First-principles data

barite-type perchlorate of potash / r2SCANh / computed min. direct gap: 7.90 eV; vs experiment: band gap 6.0 eV (approximate value)
beta-cadmium tellurite in #62, structure relaxed at the r²SCAN level / GLLB-SC / computed min. direct gap: 4.44 eV